We ran transition-state theory on r²SCAN+rVV10 (no better than guessing on published processes) on the initial uptake of bis(ethylbenzene)molybdenum after the inhibitor bis(dimethylamino)dimethylsilane (100 Pa; a full layer wherever it stays) on bare TiN(100) versus amorphous SiO2 with 4.1 OH per nm² (precursor at 10 Pa) (remark: this method missed its lab check on sticking probabilities; first steps on ideal surfaces, not a film's selectivity; one patch of a glass that a learned potential made; the slab has a lower form; this approach missed its lab check on selectivity; uptake on SiO2 is rough; uptake on TiN(100) is rough) and found that its decades of uptake selectivity, TiN(100) over SiO₂, at 150 °C is 5.6, its decades of uptake selectivity, TiN(100) over SiO₂, at 250 °C is 4.0 and its decades of uptake selectivity, TiN(100) over SiO₂, at 350 °C is 12.2.